We ran ωB97M-V/C-PCM//B3LYP-D4 on the aqueous cleavage of the Si-O bond of Si(OH)F2-OH by OH⁻ (3 further explicit waters, etchant at 1 mol/L, associative path) (remark: this method missed its lab check) and found that its Gibbs energy of the reactant complex relative to the separated reactants (25 °C) is -41.9 kJ/mol, its Gibbs energy of the first transition state relative to the separated reactants (Si-O forms and H transfer, 25 °C) is 10.0 kJ/mol, its Gibbs energy of the intermediate relative to the separated reactants (adduct, 25 °C) is -58.8 kJ/mol, its Gibbs energy of the second transition state relative to the separated reactants (Si-O breaks and 2 H transfers, 25 °C) is 8.2 kJ/mol and its Gibbs energy of the product complex relative to the separated reactants (25 °C) is -58.8 kJ/mol.